Simulation summary

r2SCAN run on Co3V in Fm-3m finished: density = 8.25 g/cm³, energy above competing phases = 70 meV/atom, cohesive energy = 4.72 eV/atom, states at Fermi level = 1.18 per eV per atom
r2SCAN+rVV10 run on NbTaO3F4 in P21 finished: density = 5.74 g/cm³, cohesive energy = 6.22 eV/atom
r2SCAN+U run on CrTlCl3 in C2/c finished: density = 4.58 g/cm³, energy above competing phases = -9 meV/atom
PBE run on Rb2O in P42/mnm, no spin finished: density = 3.25 g/cm³, cohesive energy = 2.44 eV/atom [measured: Rb2O (Fm-3m): density 4 g/cm³, cohesive energy 2.57 eV per atom]
PBE run on WTi4Si3 in I4/mcm finished: density = 6.27 g/cm³, energy above competing phases = -6 meV/atom, cohesive energy = 6.10 eV/atom, states at Fermi level = 0.57 per eV per atom
r2SCAN run on Li5GeN3 in Cc finished: density = 3.04 g/cm³, energy above competing phases = -122 meV/atom, cohesive energy = 3.52 eV/atom [measured: Li5GeN3 (cubic, Ia-3): density 2.95 g/cm³]
r2SCAN+U+rVV10 run on FeRb2I4 in P-1 finished: density = 4.06 g/cm³, energy above competing phases = -11 meV/atom
r2SCAN+D4 run on CNSF3 in Cmc21 finished: density = 2.04 g/cm³, energy above competing phases = 578 meV/atom
r2SCAN run on YRhB4 in Pbam finished: density = 6.38 g/cm³, energy above competing phases = 7 meV/atom, cohesive energy = 6.39 eV/atom, states at Fermi level = 0.22 per eV per atom
r2SCAN run on Yb3BaO4 in Pm-3m finished: density = 9.46 g/cm³, energy above competing phases = 208 meV/atom, cohesive energy = 5.30 eV/atom
r2SCAN run on Pb2Pd3Ba in Pmmn finished: density = 10.03 g/cm³, energy above competing phases = 23 meV/atom, cohesive energy = 3.81 eV/atom, states at Fermi level = 0.35 per eV per atom
r2SCAN run on MnWP in Pnma finished: density = 10.55 g/cm³, cohesive energy = 5.17 eV/atom, states at Fermi level = 0.373 per eV per atom
r2SCAN+rVV10 run on SnK2Br6 in P21/c finished: density = 3.89 g/cm³, energy above competing phases = 37 meV/atom, cohesive energy = 2.90 eV/atom [measured: SnK2Br6 (phase not stated): density 3.783 g/cm³]
r2SCAN+rVV10 run on Al5AuPo8 in P-42m finished: density = 7.08 g/cm³, energy above competing phases = 54 meV/atom, cohesive energy = 3.21 eV/atom
r2SCAN run on CuSrO2 in Cmcm finished: density = 5.34 g/cm³, energy above competing phases = -10 meV/atom, cohesive energy = 4.78 eV/atom [measured: density 5.32 g/cm³ (single crystal, X-ray density)]
PBE run on InHf3N in Pm-3m finished: density = 12.30 g/cm³, cohesive energy = 6.06 eV/atom, states at Fermi level = 0.60 per eV per atom